{"formula": "unsupported (-111) nanosheet comprising 6 cationic layers of m-ZrO2 (P21/c)", "case": "bare, doped with 1 Nb for Zr and 1 N for O per 44 Å² cell, dopants in the middle layers", "xc": "r2SCAN+rVV10", "remark": "not checked against measurements", "average effective coordination number of Nb": 5.9, "mean distance from Nb to its bonded neighbours [Å]": 2.049, "average Bader effective charge of Nb [e]": 2.76, "mean count of cations coordinating N": 4, "mean distance from N to its bonded neighbours [Å]": 2.170, "average Bader effective charge of N [e]": -1.58}